DFT results

tetragonal Mn$_2$SeS (P4/nmm, No. 129); r2SCAN; DOS effective mass of electrons m$_{de}$ 3.09 m_e; electron effective mass in the lightest direction 1.43 m_e; m*$_e$ along the heaviest axis 1.70 m_e; splitting between the lowest and next conduction bands at the conduction band minimum 0.30 eV; hole density-of-states effective mass 0.53 m_e; lowest hole effective mass in any crystal direction 0.27 m_e
Ca3GeTe4 (R3m); r²SCAN+rVV10; DOS effective mass of electrons m$_{de}$ 0.35 m_e; electron effective mass in the lightest direction 0.22 m_e; m*$_e$ along the heaviest axis 0.43 m_e; splitting between the lowest and next conduction bands at the conduction band minimum 0.60 eV; hole density-of-states effective mass 0.46 m_e; lowest hole effective mass in any crystal direction 0.27 m_e
CaCd2As2 (P-3m1); r²SCAN+rVV10; DOS effective mass of electrons m$_{de}$ 0.10 m_e; electron effective mass in the lightest direction 0.08 m_e; m*$_e$ along the heaviest axis 0.21 m_e; splitting between the lowest and next conduction bands at the conduction band minimum 0.37 eV; hole density-of-states effective mass 0.72 m_e; lowest hole effective mass in any crystal direction 0.32 m_e
monoclinic GaIn$_2$FeTe$_4$ (C2, No. 5); r²SCAN+rVV10; DOS effective mass of electrons m$_{de}$ 3.23 m_e; electron effective mass in the lightest direction 1.29 m_e; m*$_e$ along the heaviest axis 3.67 m_e; splitting between the lowest and next conduction bands at the conduction band minimum 0.11 eV; hole density-of-states effective mass 0.84 m_e; lowest hole effective mass in any crystal direction 0.46 m_e
tetragonal Ta$_2$SrK$_2$O$_7$ (I4/mmm, No. 139); r2SCAN; DOS effective mass of electrons m$_{de}$ 1.14 m_e; electron effective mass in the lightest direction 0.31 m_e; splitting between the lowest and next conduction bands at the conduction band minimum 0.11 eV; hole density-of-states effective mass 6.69 m_e; lowest hole effective mass in any crystal direction 2.70 m_e; m$_h$* along the heaviest direction 34.09 m_e
monoclinic MgCaGe$_2$O$_6$ (C2/c, No. 15); r2SCAN; DOS effective mass of electrons m$_{de}$ 0.41 m_e; electron effective mass in the lightest direction 0.39 m_e; m*$_e$ along the heaviest axis 0.44 m_e; splitting between the lowest and next conduction bands at the conduction band minimum 2.04 eV; hole density-of-states effective mass 4.16 m_e; lowest hole effective mass in any crystal direction 1.67 m_e
tetragonal Hg$_2$AgAsBr$_2$ (I$\bar{4}$2d, No. 122); r2SCAN; DOS effective mass of electrons m$_{de}$ 0.15 m_e; electron effective mass in the lightest direction 0.15 m_e; m*$_e$ along the heaviest axis 0.18 m_e; splitting between the lowest and next conduction bands at the conduction band minimum 3.08 eV; hole density-of-states effective mass 1.16 m_e; lowest hole effective mass in any crystal direction 1.09 m_e
hexagonal NbHS$_2$ (P6$_3$/mmc, No. 194); r²SCAN+D4; DOS effective mass of electrons m$_{de}$ 2.50 m_e; minimum energy separation to the next conduction band for states near the CBM 0.26 eV; electron effective mass in the lightest direction 0.72 m_e; m*$_e$ along the heaviest axis 0.83 m_e; splitting between the lowest and next conduction bands at the conduction band minimum 0.44 eV; hole density-of-states effective mass 3.22 m_e
Ba9HfSn8O27 (R-3); r2SCAN; DOS effective mass of electrons m$_{de}$ 0.25 m_e; electron effective mass in the lightest direction 0.25 m_e; m*$_e$ along the heaviest axis 0.25 m_e; splitting between the lowest and next conduction bands at the conduction band minimum 3.32 eV; hole density-of-states effective mass 6.54 m_e; lowest hole effective mass in any crystal direction 2.03 m_e
monoclinic In$_2$SeS (C2, No. 5); r²SCAN+rVV10; DOS effective mass of electrons m$_{de}$ 0.26 m_e; electron effective mass in the lightest direction 0.16 m_e; m*$_e$ along the heaviest axis 0.33 m_e; splitting between the lowest and next conduction bands at the conduction band minimum 0.17 eV; hole density-of-states effective mass 1.40 m_e; lowest hole effective mass in any crystal direction 0.25 m_e
tetragonal Sn$_2$InBr$_5$ (I4/mcm, No. 140); r2SCAN; DOS effective mass of electrons m$_{de}$ 1.285 m_e; electron effective mass in the lightest direction 0.31 m_e; splitting between the lowest and next conduction bands at the conduction band minimum 0.74 eV; hole density-of-states effective mass 4.647 m_e; lowest hole effective mass in any crystal direction 1.039 m_e; m$_h$* along the heaviest direction 1.619 m_e
orthorhombic SnNCl (Pmmn, No. 59); r2SCAN; DOS effective mass of electrons m$_{de}$ 0.28 m_e; electron effective mass in the lightest direction 0.23 m_e; m*$_e$ along the heaviest axis 0.40 m_e; splitting between the lowest and next conduction bands at the conduction band minimum 1.26 eV; hole density-of-states effective mass 5.15 m_e; lowest hole effective mass in any crystal direction 0.70 m_e
orthorhombic Ga$_7$Sb$_5$Se$_2$I$_2$ (Imm2, No. 44); r²SCAN+rVV10; DOS effective mass of electrons m$_{de}$ 0.14 m_e; electron effective mass in the lightest direction 0.10 m_e; m*$_e$ along the heaviest axis 0.31 m_e; splitting between the lowest and next conduction bands at the conduction band minimum 0.35 eV; hole density-of-states effective mass 0.49 m_e; lowest hole effective mass in any crystal direction 0.07 m_e
tetragonal SnCsIBr$_2$ (P4/mbm, No. 127); r²SCAN+rVV10; DOS effective mass of electrons m$_{de}$ 0.38 m_e; electron effective mass in the lightest direction 0.05 m_e; m*$_e$ along the heaviest axis 1.22 m_e; splitting between the lowest and next conduction bands at the conduction band minimum 0.48 eV; hole density-of-states effective mass 0.10 m_e; lowest hole effective mass in any crystal direction 0.05 m_e
BaSnS2 (P21/c); r²SCAN+rVV10; DOS effective mass of electrons m$_{de}$ 2.34 m_e; electron effective mass in the lightest direction 0.23 m_e; m*$_e$ along the heaviest axis 1.65 m_e; splitting between the lowest and next conduction bands at the conduction band minimum 0.24 eV; hole density-of-states effective mass 1.66 m_e; lowest hole effective mass in any crystal direction 0.62 m_e
monoclinic SnZrO$_4$ (P2/c, No. 13); r²SCAN+rVV10; DOS effective mass of electrons m$_{de}$ 1.49 m_e; electron effective mass in the lightest direction 0.67 m_e; m*$_e$ along the heaviest axis 1.56 m_e; splitting between the lowest and next conduction bands at the conduction band minimum 0.74 eV; hole density-of-states effective mass 4.39 m_e; lowest hole effective mass in any crystal direction 2.24 m_e